DFT results

DFT-PBEsol run on Pb₃P₄ (P4̄3m) (remark: doubtful: two programs disagree under PBEsol) finished: Poisson's ratio (Hill) = 0.181
DFT (r2SCAN) run on orthorhombic MoB, +1.6% biaxial strain in the (001) plane finished: DOS near EF (about ±0.2 eV) = 0.466 states/eV per atom, average Fermi velocity = 5.799 10⁵ m/s, strain-induced change in total energy = 9.791 meV per atom, average of the two in-plane principal stresses (tension taken as positive) = 9.290 GPa
hybrid DFT (HSE06) run on CsCl3 (R-3m) finished: calculated Eg^dir = 4.424 eV
DSH run on SrCs₂F₄ (I4/mmm) finished: calculated band gap = 11.31 eV
hybrid DFT (HSE06) run on BaSrFe2O6 (Fm-3m) finished: net magnetization = 0.80 μB/atom
WC run on AlGa₃PAs₃ (Pmm2) (remark: doubtful: it includes the strain energy of another functional's geometry) finished: formation energy from the elements = -0.37 eV/atom
DFT (r2SCAN) run on VCsOBr₃Cl (P1) finished: max. Γ phonon freq. (computed cell) = 1067 cm-1, energy relative to the composition-weighted average of CsVOCl₄ and CsVOBr₄ in their C2 forms = -0.449 meV per atom
DFT (r2SCAN) run on GeSi₂ (P3̄m1), at 2 GPa finished: lowest Γ-point phonon frequency excluding acoustic modes (imaginary reported as negative) = 79.11 cm-1, κl,avg (300 K) = 84.17 W m⁻¹ K⁻¹, phonon thermal conductivity perpendicular to the c-axis at room temperature = 91.09 W m⁻¹ K⁻¹, average lattice thermal conductivity of the isotopically pure crystal at room temperature = 97.70 W m⁻¹ K⁻¹